Calculated properties

| Crystal | Space group | System | Functional | Calculated smallest direct gap [eV] |
|---|---|---|---|---|
| rhombohedral Y$_{3}$AlO$_{6}$ | R3, no. 146 | ε$_{biax}$ = -1.6% in the (0001) plane | r2SCAN | 5.614 |
| Zn2SnGeO6 | R3 | -1% biaxial strain in the (0001) plane | HSE06@PBE | 3.622 |
| trigonal InAlPAs | P3m1, no. 156 | in the InGaPAs lattice | r2SCAN | 1.740 |
| MoSeTe | - | free-standing 2D crystal | PBEsol | 1.349 |